DFT (r2SCAN) run on Ca2CoNiN2 [P4_2/mnm], P_N defect, substitution level 1/8 (remark: doubtful) finished: density of states within about 0.4 eV of the Fermi level = 0.388 states/eV per atom, spin polarisation near the Fermi level = 27.87 %, net spin moment of the cell = 3.994 μB, largest spin moment on one atom = 1.574 μB
r2SCAN+rVV10 run on ScNi4Ga [F-43m], Co_Ni defect, substitution level 1/16 finished: density of states within about 0.4 eV of the Fermi level = 0.752 states/eV per atom
DFT (r2SCAN) run on Pd3Sb2S2 [I213], neutral S vacancy, 28-atom cell (remark: doubtful: the cells may differ in a second way, such as a distortion that only some of them made, so their differences needn't come from the stated change) finished: density of states within about 0.4 eV of the Fermi level = 0.319 states/eV per atom
SG4 run on TaMo3Se6Te2 [P1], Va_Se^{0} defect (site 5 of 6), 24-site supercell finished: density of states within about 0.4 eV of the Fermi level = 0.185 states/eV per atom